At the PBEsol level, Si incorporated on the As sublattice (site 2 of 3) in monoclinic CuSn2As3 [Cc, no. 9] (1 in 18) shows a substitution energy of 0.5 eV.
At the r2SCAN+D3(BJ) level, Cl substituting for F in BaMgBiF [P4/nmm] (1 in 8) shows a substitution energy of 2.5 eV.
According to r²SCAN, W incorporated on the vanadium sublattice (next to 3 Ge and 7 Si) in orthorhombic ordered VMoGe1.5Si2.5 [Amm2, no. 38] (1 in 6) has a substitution energy of 0.3 eV.
According to r2SCAN+D3(BJ)-ATM+SOC, C substituting for P (site 3 of 8) in InGa7P8 [R3m] (1 in 24) (remark: doubtful: it includes the strain energy of another functional's geometry) has a substitution energy of 2.9 eV.